Compound, Symmetry, Theory, Bulk over shear modulus, Longitudinal sound speed [km/s], Transverse sound speed [km/s], Mean sound speed [km/s], Debye temperature [K], Minimum lattice thermal conductivity [W/(m K)]
CuGaSnS4, "I-4, #82", r²SCAN, 1.74, 4.40, 2.51, 2.79, 297, 0.67